DFT results

adsorbate-free Co(0001), C atom (in C11H10Co2O5; bonded to O and Co, and to Co of the surface) of the adsorbed product of the step CCTBA → CO* + C11H10Co2O5* (CCTBA dissociates at its Co-C bond), surface coverage 1.19 nm⁻²; r2SCAN on r2SCAN+rVV10 geometries (remark: the product may have lower forms); Bader charge on C in the ground state 0.72 e; net Bader charge of the core-ionized carbon atom, core-hole charge included 0.04 e; Bader electrons gained by the adsorbate upon core-hole creation (overestimates the charge transfer) 1.07
Ge(111), with one H on each top Ge atom, etch step (*Ge)GeF3 + HF(g) + NH3(g) → *GeH + GeF4(g) + NH3(g) (HF breaking the last Ge-Ge back bond, with NH3 as the proton's relay; once the site has reacted with 2 HF), 1.25 nm² cell; r2SCAN+rVV10 (remark: its k-points omit Γ, so the gap may be too wide; the saddle covers only a later part of the step); calculated Eg of the thin slab at the TS, surface states included 0.75 eV
the reaction MoO2(acac)2* → MoO2(CH3C(O)CC(CH3)O)(acac)* + H* on Mo(110) precovered with 9.1 NH per nm², 1.75 nm² cell, acac: acetylacetonate; harmonic transition-state theory on rev-vdW-DF2 (remark: this method missed its lab check on clean surfaces' barriers; the layer has a lower arrangement that the search missed; the layer rearranges into a higher form than its reference, and a lower one may exist; any barrier to entering the layer is left out; may be too fast, as any rise to the separated fragments isn't counted); log10 γ (reaction probability per gas-phase collision with the surface, no blocking by the layer, 300 °C) 0.0
cubic NbC (Fm-3m, no. 225), O diffusing interstitially, at the energy minimum O displaces one C atom and sits on its lattice site; RPBE on rescaled r2SCAN geometries (remark: not checked against measurements; reaching this path from the most stable site may cost more); 3D migration energy barrier Em without zero-point correction 1.39 eV; ZPE-corrected 3D migration barrier (ZPE from r2SCAN) 1.41 eV
GaAlAs2:Mg (P-4m2, 12.5% of Ga sites, [Mg] = 1.4×10²¹ cm⁻³), chemically ordered alloy, periodic neutral impurities, r2SCAN lattice of the undoped host, spin-orbit coupling neglected; DFT (r2SCAN) (remark: not checked against measurements); EV − EF (undoped host with the same number of holes in jellium) 0.285 eV
amorphous In-Ga-Zn oxide (In:Ga:Zn = 1:3:6), O atom (bonded to 2 Ga and 1 Zn; 3.08 Å from the defect) (the lower in coupling of 2 such) at an O vacancy (charge +2; the missing O was bonded to 1 Ga and 3 Zn; nearest metals Ga at 2.0 Å, Zn at 2.1 Å, Zn at 2.7 Å, Zn at 2.8 Å and Ga at 3.4 Å); DFT (r2SCAN) (remark: such values missed their lab check; a learned potential made the glass); nuclear quadrupole coupling constant C_Q of ¹⁷O 5.40 MHz; asymmetry parameter of the nuclear quadrupole interaction 0.51
4H-SiC, Ir_i, 4H phase, in the -1 charge state; DFT (r2SCAN) (remark: such values missed their lab check); initial-state C 1s BE shift vs. pristine bulk (one atom, 2.0 Å from defect center) 0.01 eV; initial-state C 1s BE shift vs. pristine bulk (one atom, 2.1 Å from defect center) -0.91 eV; initial-state chemical shift of the C 1s binding energy with respect to the defect-free host, averaged over 2 atoms located 2.2 Å from the center of the defect -0.06 eV; initial-state chemical shift of the C 1s binding energy with respect to the defect-free host, averaged over 2 atoms located 3.4 Å from the center of the defect -0.29 eV; initial-state chemical shift of the C 1s binding energy with respect to the defect-free host, averaged over 2 atoms located 3.5 Å from the center of the defect -0.29 eV; initial-state C 1s BE shift vs. pristine bulk (one atom, 3.6 Å from defect center) -0.27 eV
the transition state of the gas-phase protolysis Ti(CH3CH(CH3)O)4 + CH3OH → Ti(CH3CH(CH3)O)3(CH3O) + CH3CH(CH3)OH, singlet path; ωB97X-D3(BJ); modulus of the imaginary frequency ω‡ 885 1/cm; q_Hirshfeld (first reactant fragment) 0.00 e
clean (010)-oriented NiSi surface (Pnma convention, b shorter than a and c), surface Si atom (bonded to 4 Ni and Si, and to Zr of the adsorbate; 0.2 Å above the adsorbate-free surface's top heavy atom) beside intact adsorbed Zr(NEtMe)4, surface coverage 0.44 nm⁻²; PBEsol ΔSCF on r2SCAN+rVV10 geometries (remark: its lab check passed, but had no case like this; the thin slab distorts; the surface is metastable, as it has a lower form; partly dissociated, with a bond stretched by over 18%); Si 2p3/2 core-level binding energy relative to EF (calibrated against one experimental peak) 98.95 eV; Si 2p3/2 core-level shift with respect to the substrate line -0.81 eV
wurtzite AlN doped with Si (6.25% of cation sites), charge-compensated by cation vacancies (2.08% of cation sites), (0001) film with εxx = εyy = +1% in the film plane, one Al44Si3N48 SQS supercell, all dipoles reversed together via the layered hexagonal structure; r2SCAN+rVV10; mean anion–cation relative displacement 1.147 Å; path-averaged effective charge of an anion -3.00 e
an N vacancy near the interface of Si3N4 on the polar faces of Al0.25Ga0.75N, 3.3 Å into the Al0.25Ga0.75N from interface 2, the N face, (000-1), of Al0.25Ga0.75N against Si3N4, total charge +2, reaction: H in the N vacancy → the vacancy + H on a nearby anion; DFT (r2SCAN) (remark: one path at one site in one model; a route with other bond changes is lower; the top is that of another move than the named bonds'; a higher saddle may be missing; more than one step, with one saddle converged; only H's modes are counted; not checked against measurements); change in forward barrier height due to zero-point energy, for hydrogen 0.131 eV; zero-point energy correction to the forward activation energy, with deuterium 0.093 eV; zero-point vibrational energy correction to the reverse activation barrier, ordinary hydrogen (¹H) -0.021 eV; ZPE(transition state) − ZPE(final state) for deuterium -0.015 eV; ΔE_ZPE (reaction, H) 0.153 eV; reaction-energy shift from zero-point motion for ²H 0.108 eV
cubic Ir (Fm-3m, no. 225), (111) cleavage with Mn replacing Ir atoms at the fracture plane, Mn coverage 3.91 atoms nm⁻² or 1 per 4 primitive 1×1 cells, no net cell charge, cleavage through a 2.22 Å interlayer gap; r2SCAN+rVV10 on r2SCAN geometries (remark: the same calculation in r2SCAN missed its lab check); change in relaxed work of separation per Mn atom (bulk-to-surface segregation energy, negative if embrittling) -0.18 eV; relative shift of the relaxed separation work from the pure-crystal value -1.9 %